Calculations on the aqueous oxidation of the Si-Si bond of SiF3-SiH2PH2 (a cluster model of phosphorus-doped silicon) by peracetic acid (3 further explicit waters, etchant at 1 mol/L, multistep oxidation) with LC-ωPBE-D3(BJ)/SMD//B3LYP-D4 (remark: this method missed its lab check) yield a Gibbs energy of the reactant complex relative to the separated reactants (25 °C) of 28.8 kJ/mol, a Gibbs energy of the first transition state relative to the separated reactants (Si-O forms and H transfer, 25 °C) of 29.4 kJ/mol, a Gibbs energy of the intermediate relative to the separated reactants (adduct, 25 °C) of 24.1 kJ/mol, a Gibbs energy of the second transition state relative to the separated reactants (2 Si-O bonds form, Si-Si breaks and O-O breaks, 25 °C) of 66.9 kJ/mol and a Gibbs energy of the product complex relative to the separated reactants (25 °C) of -511.6 kJ/mol.
With DFT-HSE06, we obtain for substitutional S next to a N interstitial (S_{Si}–N_{i}) in diamond cubic silicon (spin-1/2 center with charge 0, near-Cs symmetry) (remark: the cell is far too small for this state) a net spin on all the N atoms of 0.00 electrons, a net spin on all the S atoms of 0.04 electrons and a net spin on all the Si atoms of 0.96 electrons.
Calculations on a Zn atom (bonded to 4 O; 3.47 Å from the defect) at an O vacancy holding one H (charge +1; as H on metal; the missing O was bonded to 2 Ga and 1 Zn; nearest metals Ga at 1.9 Å, Zn at 2.0 Å, Ga at 2.5 Å, Ga at 2.5 Å and Zn at 3.5 Å) in non-crystalline Ga-Zn oxide of metal composition Ga:Zn = 2:1 with LAK on r²SCAN geometries (remark: such values missed their lab check; a learned potential made the glass; includes a lasting rearrangement of the glass) yield a quadrupole coupling C_Q of ⁶⁷Zn of -22.7 MHz.
With optB86b-vdW, we obtain for a parallel bilayer of MgCl2 on ZrS2 in AbC AbC stacking (sites lettered from the bottom, anions in capitals, strained to a common lattice) (remark: not checked against measurements) a valence band maximum relative to the vacuum above of -6.441 eV and a conduction band minimum relative to the vacuum above of -5.365 eV.
Calculations on antipolar orthorhombic (Pbca) Hf0.5Zr0.5O2 doped with 3.12 cat.% Ba, charge-compensated by oxygen vacancies on 1.56% of the O sites (epitaxially strained to the (111) plane of the polar phase at -2% biaxial strain, in its own lowest-energy orientation, single Zr16Hf15BaO63 SQS) with DFT-r2SCAN (remark: not checked against measurements) yield a shortest edge of the pseudocubic cell of 5.003 Å, a middle edge of the pseudocubic cell of 5.083 Å and a longest edge of the pseudocubic cell of 5.236 Å.
Calculations on the reaction SiHI3* → SiI3* + H* on Co/Si-terminated CoSi2(110) with RPBE//rev-vdW-DF2 (remark: it probably has a faster way to split; the saddle is mainly another motion than the bond's breaking; the top lies below the separated reactants or products) yield an energy of the transition state relative to the gas-phase reactant of 0.15 eV.
Calculations on a free-standing 2.27 nm thick (110) film of RuSi in Pm-3m (11 atomic layers, 300 K, current along [001]) with DFT-r2SCAN (remark: not checked against measurements) yield a ballistic conductance per width of 17.8 G₀/nm, a ballistic conductance per cross-sectional area of 0.609 ×10¹⁵ S/m², a ratio to the bulk's ballistic conductance per area of 1.41 and a ratio to the bulk's conductivity (at the same constant relaxation time) of 1.09.
Calculations on the splitting of the Ge–Ge bond of the SiGe model cluster Ge(SiH3)2(OH)-GeH3 in water with OH⁻ as the etching species (3 additional explicit water molecules, 1 M etchant, associative mechanism) with PBE0-D3(BJ)/SMD//B3LYP-D4 (remark: this method missed its lab check) yield a Gibbs energy of the second transition state relative to the separated reactants (Ge-Ge breaks, 25 °C) of 72.8 kJ/mol.
Calculations on an O atom (bonded to C; one of 4 alike) of gaseous tetracarbonylnickel (Ni(CO)4) (isolated molecular species) with all-electron r²SCAN ΔSCF on r²SCAN+rVV10 geometries (remark: its lab check passed, but lacked some of these elements) yield a core-level O 1s binding-energy shift (relative to O bonded to 2 H in gaseous H2O) of 0.36 eV.
Calculations on the addition reaction RuOF4 + H2S → Ru(OH)(SH)F4 in the gas phase with transition-state theory with Eckart tunneling on ωB97M-V//ωB97X-D3(BJ) (remark: not checked against measurements; spin-contaminated; needs a change of spin, so may be far slower; another path, which needs no crossing of spins, may set the rate; a far lower saddle may exist; may be far slower at low pressure) yield a log10 of the rate constant in cm³ molecule⁻¹ s⁻¹ (100 °C, triplet path, high-pressure limit) of -25.1, a log10 of the rate constant in cm³ molecule⁻¹ s⁻¹ (200 °C, triplet path, high-pressure limit) of -22.6, a log10 of the rate constant in cm³ molecule⁻¹ s⁻¹ (300 °C, triplet path, high-pressure limit) of -20.9 and a log10 of the rate constant in cm³ molecule⁻¹ s⁻¹ (400 °C, triplet path, high-pressure limit) of -19.5.
With rev-vdW-DF2, we obtain for the band of the symmetric As-H stretch of AsH2 bonded to Ge (one mode per cell) at the reacting site after the step AsH3(g) → AsH2* + H* (at the two atoms of one dimer (bare Ge and bare Ge)) on clean Ge(001)-2×1 (2.6 nm² cell) (remark: the product may have lower forms) a harmonic wavenumber of 2027 cm-1.
Calculations on gaseous Zn(NCO) (name: (isocyanato)zinc) with binary-encounter-Bethe (BEB) theory on G0W0 levels//ωB97X-D3(BJ) (remark: not checked against measurements) yield a total electron-impact ionization cross section at 10 eV of 0.0792 Å², a total electron-impact ionization cross section at 12 eV of 0.482 Å², a total electron-impact ionization cross section at 15 eV of 1.21 Å², a total electron-impact ionization cross section at 20 eV of 2.68 Å², a total electron-impact ionization cross section at 30 eV of 4.92 Å² and a total electron-impact ionization cross section at 50 eV of 7.04 Å².